Simulation summary

β-zinc diphosphide, Pd replacing P (Pd_{P}) (site 1 of 4), 1-in-32 replacement by DFT-HSE06 → calculated widest band gap in the vicinity of the Fermi level 0.800 eV, calculated occupied-unoccupied gap 0.800 eV, total magnetic moment per cell 1 μB, largest local magnetic moment (spin contribution) 0.210 μB [experiment: undoped ZnP2 (black modification (type 2), P21/c): band gap = 1.6 eV (single crystal, 2 K, from D exciton series, E perpendicular to c)]
BaAu12 [C2/m], In substituting for Au (site 2 of 3), 1 in 24 by PET-MAD-S 1.6 (machine-learned potential) → substitution energy E_sub -0.4 eV
V10Ge7 [No. 162], In replacing Ge (In_{Ge}) (12-fold site), 1-in-14 replacement by DFT-r2SCAN → a-axis length 7.397 Å, unit cell dimension c 5.039 Å, average nearest-neighbor distance at the 12-coordinate dopant site 2.787 Å, volume change per atom 1.540 %
MnPd3Pt2 [C2] by DFT-r2SCAN (remark: not the ground state) → electronic density of states near the Fermi level (within about 0.4 eV) 0.944 states/eV per atom, spin polarisation in the vicinity of the Fermi level 4.37 %, G_Hill 63.10 GPa, Young's modulus (Voigt–Reuss–Hill average) 170.9 GPa, largest local magnetic moment (spin contribution) 4.296 μB, alloy formation enthalpy from the C2/m parent compounds MnPt5 and MnPd5 -31.15 meV per atom
TaNb7N8 [No. 187] by DFT-HSE06 → heat of formation -1.3 eV atom⁻¹
ScFeCo2Sb2 [No. 31], (100)-oriented surface, d_slab = 8.3 Å by BEEF-vdW → electronic density of states near the Fermi level (within about 0.2 eV) 0.563 states/eV per atom, spin polarisation in the vicinity of the Fermi level 10.84 %, largest local magnetic moment (spin contribution) 2.626 μB
TaPt4 [No. 87], (101)-oriented surface, d_slab = 13.3 Å by PET-MAD-S 1.6 (machine-learned potential) → surface energy per unit area 2.4 J/m^2
Y5Ge3C [P63/mcm], As substituting for Ge, 1 in 12 by HISS → electronic density of states near the Fermi level (within about 0.4 eV) 0.308 states/eV per atom
HgGa2Se2 [C2/m], (010) surface, 9.3 Å film by TM (remark: doubtful: it includes the strain energy of another functional's geometry) → surface energy per unit area 0.6 J/m^2
Fe4Ni3 [No. 160], (11-20)-oriented surface, d_slab = 4.9 Å by DFT-r2SCAN → work function Φ 4.2 eV
rock-salt CoO [Fm-3m] by DFT-PBEsol (remark: doubtful) → magnetic moment 1.3 Bohr magnetons per atom
TiCoGe2 [No. 129], neutral vacancy on the Ti sublattice (V_{Ti}), 32 atoms per supercell, pure elements as reference by DFT-HSE06 (remark: doubtful: it includes the strain energy of another functional's geometry) → formation energy E_f 3.0 eV